DFT results

With r2SCAN+U, we obtain for Na₂MgMoO₄ (P2/m) a net magnetic moment μ of 0.0 Bohr magnetons per atom.
With r2SCAN+U, we obtain for Cu₃ZnW₄O₁₆ (P1) a net magnetic moment μ of 0.0 Bohr magnetons per atom.
Calculations on Ni3VSe4 (P-43m) with r²SCAN yield a net magnetic moment μ of 0.4 Bohr magnetons per atom.
With r²SCAN, we obtain for Ta₂NbSe₄ (C2/m) a net magnetic moment μ of 0.0 Bohr magnetons per atom.
With r²SCAN, we obtain for Ti₆InSn (Amm2) a net magnetic moment μ of 0.0 Bohr magnetons per atom.
Calculations on CoGaCr₄S₈ (F4̄3m) with r²SCAN yield a net magnetic moment μ of 0.0 Bohr magnetons per atom.
Calculations on Sr₂VO₄ (P2₁/c) with r2SCAN+U yield a net magnetic moment μ of 0.0 Bohr magnetons per atom.
Calculations on Ac₃Tc₂O₁₀ (C2/m) with r²SCAN yield a net magnetic moment μ of 0.0 Bohr magnetons per atom.
With r²SCAN, we obtain for CrCoIr₂ (Cmcm) a net magnetic moment μ of 0.1 Bohr magnetons per atom.
With r²SCAN, we obtain for Ba₂LaCu₄O₈ (Cmmm) a net magnetic moment μ of 0.0 Bohr magnetons per atom.
With r²SCAN, we obtain for Sc₃ZrIr₄ (R3̄m) a net magnetic moment μ of 0.1 Bohr magnetons per atom.
Calculations on Mn2FeS4 (Imma) with r²SCAN yield a net magnetic moment μ of 0.6 Bohr magnetons per atom.